Compound, System, Functional, Remark, Result
non-crystalline SiO2 with 4.1 surface OH groups per square nanometer, "reaction O-H* + MoO2Cl2 → O-MoO2Cl* + HCl at a full inhibitor layer of methanesulfonic acid (bound by MeSO3H + OH* → CH3SO3* + H2O; 3.4 per nm²), less one molecule per cell,, 1.45 nm² cell", HSE06-D3(BJ)//r2SCAN+rVV10, not checked against measurements; one patch of a glass that a learned potential made; the slab has a lower form, "TS energy relative to separated reactants 0.25 eV; reaction barrier from the adsorbed state 1.09 eV; ΔE, separated reactants → adsorbed products 0.23 eV; E(separated products) − E(separated reactants) -0.15 eV"
bare ruthenium(0001), "reaction [C7H5O]* + HfCl4 → Cl* + [C7H5O]HfCl3* at a full inhibitor layer of benzaldehyde (bound by benzaldehyde → C7H5O* + ½ H2; 2.5 per nm²), 1.57 nm² cell", rev-vdW-DF2//r2SCAN+rVV10, not checked against measurements; an unconfirmed saddle, TS energy relative to separated reactants 0.07 eV; reaction barrier from the adsorbed state 1.09 eV